r2SCAN+rVV10 with HSE06 band edges predicts that P-4m2 Si3Ge(110) [diamond structure (100)] on C2/m Gd3BiO3(100) (remark: 4f levels left out) has a band offset VBM(film) − VBM(substrate) of -0.82 eV and a band offset CBM(film) − CBM(substrate) of -0.62 eV. r2SCAN+rVV10 with HSE06 band edges gives the cubic HfO2(110)/Ag4SiO4(111) heterointerface a band offset VBM(film) − VBM(substrate) of -1.69 eV and a band offset CBM(film) − CBM(substrate) of 1.95 eV. r2SCAN+rVV10 with HSE06 band edges gives the cubic C(100)/Ba2ZrS4(001) heterointerface a band offset VBM(film) − VBM(substrate) of 0.66 eV and a band offset CBM(film) − CBM(substrate) of 4.61 eV. r2SCAN+rVV10 gives the InP(100)/cubic CdS(100) heterointerface, lattice match 2 a band offset VBM(film) − VBM(substrate) of 0.51 eV. Measurements on the interface of InP with CdS find a valence band offset of 0.77 eV (InP's edge is the higher, (110) face, crystalline CdS on InP(110), photoemission). r2SCAN+rVV10 with HSE06 band edges gives the CaCO3(0001)/BAs(110) heterointerface a band offset VBM(film) − VBM(substrate) of -3.23 eV and a band offset CBM(film) − CBM(substrate) of 2.14 eV. r2SCAN+rVV10 with HSE06 band edges predicts that the SrS(100)/RbHoSe2(0001) heterointerface (remark: 4f levels left out) has a band offset VBM(film) − VBM(substrate) of -3.11 eV and a band offset CBM(film) − CBM(substrate) of -2.26 eV. r2SCAN+rVV10 with HSE06 band edges gives the BaCu2S2(100)/MgGeP2(110) heterointerface a band offset VBM(film) − VBM(substrate) of 0.41 eV and a band offset CBM(film) − CBM(substrate) of 0.36 eV. r2SCAN+rVV10 with HSE06 band edges gives the TiO2(112) (I4_1/amd)/WO3(001) heterointerface a band offset VBM(film) − VBM(substrate) of 0.23 eV and a band offset CBM(film) − CBM(substrate) of 2.16 eV.